Calculated properties

At the r²SCAN level, tetragonal HfSiO4 (hafnium silicate) [P-421m] shows a theoretical direct band gap of 3.711 eV.
At the TM level, MgTi2O4 [Fd-3m] (+3% biaxial strain in the (110) plane) shows a volume of 11 A^3/atom.